* Ti2AlN (P63/mmc), interstitial O diffusion, in the fastest direction, within the (001) plane, under 1 bar each of H2O and H2, as if the solution stayed dilute and no compound formed: r2SCAN+rVV10 + harmonic transition-state theory on rescaled r2SCAN geometries and vibrations (remark: not checked against measurements; one saddle of the network is mostly a move of host atoms, with an assumed prefactor; beyond the dilute limit, so only a formal value) common logarithm of the permeability coefficient in atoms per metre per second at 100 °C 18.8, common logarithm of the permeability coefficient in atoms per metre per second at 400 °C 19.5, common logarithm of the permeability coefficient in atoms per metre per second at 800 °C 20.0
* originally bare ZrN(100) in which 7.2 N per nm² were replaced by 2 O apiece, removal of one surface atom as NO(g), 0.84 nm² cell: RPBE//r2SCAN+rVV10 (remark: not checked against measurements; a rebuilt layer, which a real surface needn't reach; an upper bound) E_rem, lowest value among the sites found, any ligands sourced from the surface 9.20 eV
* the reaction Al(CH3CH(CH2)CH3)3* + ZrCl4* → Al(CH3CH(CH2)CH3)3Cl* + ZrCl3* on Al-terminated D023-ZrAl3(110): rev-vdW-DF2 (remark: a reactant or product has no intact minimum) length of the breaking Zr-Cl bond in the transition state 3.48 angstrom, Al-Cl bond length in the transition state (forming bond) 3.27 angstrom, magnitude of the imaginary frequency at the transition state in the rigid-slab approximation 15 1/cm, transition-state net Bader charge of the adsorbate -1.58 e
* the aqueous cleavage of the Si-H bond of SiH3-H by water (helped by NH3), 3 further explicit waters, etchant at 1 mol/L, an alternative to the lowest path found, associative path: LC-ωPBE-D3(BJ)/SMD//B3LYP-D4 (remark: this method missed its lab check) ΔG‡ at 25 °C (maximum rise in G from the reactants or any prior minimum) 92.0 kJ/mol
* NiCl2 adsorbed on Al/Ni-terminated NiAl(110) precovered with 12.8 H per nm², 0.94 nm² cell: optB88-vdW//rev-vdW-DF2 (remark: the same calculation in rev-vdW-DF2 missed its lab check on clean surfaces; the layer rearranges into a higher form than its reference, and a lower one may exist) energy of adsorption (negative = exothermic) -3.06 eV, weakening of adsorption relative to the clean surface (positive if weaker) 0.03 eV
* zinc-blende indium phosphide (F-43m), Be_{In}-Mg_{In} pair, charge 0, Cs symmetry, local vibrational mode: the 6th highest of 11 found about its light atoms, mostly of atoms other than the defect's Be and Mg, in a phonon gap: r2SCAN meta-GGA (remark: the defect has a further local mode, which wasn't calculated; further local modes may be missing) fractional contribution to the mode kinetic energy from a P neighbour 2.21 Å away from the Be of the defect 0.31, fractional contribution to the mode kinetic energy from a P neighbour 2.24 Å away from the Be of the defect 0.23, higher of the kinetic energy distribution (KED) fractions for the 2 phosphorus atoms 2.19 Å from the defect's beryllium 0.06, mode KE fraction on one P at 2.19 Å from defect Be (lower of 2 values) 0.06
* gallium zinc oxide (amorphous, 5 Ga per 1 Zn), O atom (bonded to 2 Ga and 1 Zn; 3.63 Å from the defect) at interstitial H (charge -1; as a hydroxyl; nearest metals Ga at 2.5 Å, Ga at 2.8 Å, Ga at 2.8 Å, Ga at 2.8 Å and Zn at 3.2 Å): r2SCAN meta-GGA (remark: not checked against measurements; a learned potential made the glass; metals trap two of the electrons; without the cell's charged background, about 0.2 eV higher per unit of positive charge; with the core hole its sign may differ) initial-state O 1s core-level binding energy shift relative to the O average in the defect-free film -0.21 eV, initial-state chemical shift of the O 1s XPS binding energy from the same atom's defect-free value -0.10 eV
* amorphous In-Ga-Zn oxide (In:Ga:Zn = 1:2:1), O atom (bonded to 1 Ga and 2 Zn; 3.53 Å from the defect) at an O vacancy (charge +2; the missing O was bonded to 1 In, 1 Ga and 1 Zn; nearest metals Ga at 1.9 Å, Zn at 2.1 Å, In at 3.0 Å, In at 3.1 Å and In at 3.4 Å): LAK on r2SCAN geometries (remark: such values missed their lab check; a learned potential made the glass; the structure isn't a minimum in HSE06; includes a lasting rearrangement of the glass) ¹⁷O C_Q 5.00 MHz
* 4H-silicon carbide, complex formed by a Cl dopant on a C site and a vanadium dopant on a Si site, on the quasi-cubic site of C and the quasi-cubic site of Si, net spin 2 μB at charge +2 and 3 μB at charge +1: HISS (remark: the spin is unsure) mass-weighted structural difference ΔQ = (Σ mi ΔR_i²)^½ between charge states +2 and +1 1.60 amu^½ Å, max. atomic displacement, +2/+1 0.28 angstrom
* gaseous HfPh(OMe)3, name: trimethoxo(phenyl)hafnium: binary-encounter-Bethe (BEB) theory on G0W0 levels//ωB97X-D3(BJ) (remark: not checked against measurements) total electron-impact ionization cross section Q_ion(10 eV) 0.610 Å², total electron-impact ionization cross section Q_ion(12 eV) 2.31 Å², total electron-impact ionization cross section Q_ion(15 eV) 5.90 Å², total electron-impact ionization cross section Q_ion(20 eV) 13.2 Å², total electron-impact ionization cross section Q_ion(30 eV) 23.6 Å², total electron-impact ionization cross section Q_ion(50 eV) 32.1 Å²
* rutile TiO2 (P42/mnm), Mn on Ti's site, net spin 3 μB at charge 0 and 4 μB at charge -1: DD-r2SCAN (remark: depends on the cell's size) transition level ε(1−/0) measured from the VBM 1.74 eV, transition level ε(1−/0) measured down from the CBM 1.73 eV
* α-cristobalite SiO2(101) at 4.9 NH2/nm², etch step (*O)2SiF2 + HCl(g) → (*O)SiClF2 + *OH (HCl breaking the Si-O back bond; once the site has reacted with 1 HF), 1.63 nm² cell: r2SCAN+rVV10 (remark: a proton is already shared or passed in the adsorbed state; the surface is metastable, as it has a lower form) vibrational zero-point correction to ΔE‡ with respect to the pre-reaction adsorption complex -0.02 eV, ZPE correction to the reactant adsorption energy 0.09 eV
* freestanding HfO2 membrane with (011) faces and 8 cation layers, derived from the polar oIII polymorph (Pca2_1), polar axis c, with 1 × (3 O replaced by 2 N) on each face per 37 Å² cell: PBEsol on r2SCAN+rVV10 geometries (remark: not checked against measurements; includes the effect of the field from its faces' net charge; the bare film is only metastable) ΔE_rxn for the bare film reacting with NH3 to release H2O, per 3 O exchanged for 2 N (negative = exothermic) 3.666 eV
* outward diffusion of N at the Ni/Si-terminated NiSi(010) surface, axes b < a < c, 1.7 N atoms/nm², from its most stable site up to 2.15 Å deep to that on the surface: BEEF-vdW on rescaled rev-vdW-DF2 geometries (remark: not checked against measurements; a host atom moved far off its site; metastable, as a structure with a displaced host atom lies lower; a whole plane shifted sideways, so it may depend on the slab's size) Ea (overall, without ZPE) 0.08 eV
* zinc-blende gallium arsenide (F-43m), Si_{As}-V_{As} pair, in its lowest form at each charge: DD-r2SCAN (remark: the pair may not be bound) transition level ε(2−/0) measured from the VBM 1.02 eV, pressure dependence of the (0/-2) level above EV, d(ET − EV)/dP -51 meV/GPa, ∂(E_CBM − ε(0/-2))/∂P 165 meV/GPa
* adsorbed nickel cluster of 2 atoms on clean RuO2(110): DFT (PBEsol) (remark: the slab's magnetism may be an artefact; the same calculation in r2SCAN+rVV10 missed its lab check; reactions weren't searched for, so a lower one may exist) energy of the surface-bond-breaking configuration relative to the lowest-energy intact configuration -0.46 eV
* Co solute at the Σ7(321)[-111] STGB of fcc Ir, one solute atom per 0.83 nm²: r2SCAN meta-GGA (remark: not checked against measurements) segregation energy to the free surface, referenced to a substitutional solute in bulk Ir, most favourable site on either fracture surface (negative favours segregation) -0.76 eV
* cubic diamond (carbon), V_{C}-V_{C} pair, net spin 2 μB at charge 0 and 1 μB at charge -1: DD-r2SCAN (remark: the spin is unsure; may be a broken-symmetry spin state) transition level ε(1−/0) measured from the VBM 2.46 eV, transition level ε(1−/0) measured down from the CBM 3.12 eV
* a-InGaZnO (In:Ga:Zn = 2:3:1), O atom (bonded to 2 In and 1 Ga; 2.47 Å from the defect) at interstitial H (charge -1; as H on metal; nearest metals Zn at 1.7 Å, Ga at 2.0 Å, In at 2.2 Å, In at 2.3 Å and Zn at 2.9 Å): HSE06 on r2SCAN geometries (remark: such values missed their lab check; a learned potential made the glass; usually not the lowest form at this charge) ¹⁷O C_Q 5.25 MHz
* Al(C2H5)Cl2 adsorbed on the Al/Cu-terminated (101) surface of θ-CuAl2: rev-vdW-DF2 (remark: this method missed its lab check on binding energies) adsorption free energy in the harmonic approximation at 200 °C and 10 Pa -0.18 eV, adsorption free energy in the harmonic approximation at 300 °C and 10 Pa 0.09 eV, adsorption free energy in the harmonic approximation at 400 °C and 10 Pa 0.35 eV
* an O vacancy near the interface of amorphous Al2O3 on monolayer MoS2, 2.6 Å into the amorphous Al2O3 from interface 2, at a site bonded to 3 Al: HSE06+D3(BJ) (remark: one site in one model; this method missed its lab check) 27Al isotropic hyperfine interaction at the main spin-bearing atom, charge state +1 780.5 MHz
* WSe2 monolayer, one impact of a neutral 35 eV Ar atom, incident along the normal, aimed at a point 0.1 Å from the middle of the widest gap between the top atoms, on a line that passes 1.81 Å from Se at the top and 1.94 Å from Se at the top, slab at 0 K, at the moment of the greatest force on the projectile: RPBE on r2SCAN geometries (remark: not checked against measurements; one trajectory, not a mean) potential energy change ΔE_pot from the resting slab and far-off projectile 13.11 eV
* m-HfO2(001) between two Ti3AlC(001) contacts, Al atom (bonded to 1 O at 1.87 Å and 7 Ti at 2.74 to 3.10 Å; 3.2 Å from the defect's centre; in the electrode's outer plane) at La on Ti's site (0.5 Å outside the electrode's outer plane) in a stack: LAK ΔSCF on r2SCAN geometries (remark: atoms' shifts narrowly missed their lab check; one small model of the interface; atoms move off their sites; the stack's own moments are left out; the frozen core made Al's shifts 12% off in test molecules) Al 2p BE shift vs. the same atom without the defect -0.23 eV
* bare Au(111), ordered monolayer of the phosphonic acid C6H7O3P (R-PO(OH)2 → RPO3* + H2, R = phenyl): rev-vdW-DF2 (remark: this kind of calculation missed its lab check; without the herringbone reconstruction) grafting density giving the lowest per-molecule energy (of 3.43, 3.92 and 4.58) 4.58 molecules/nm²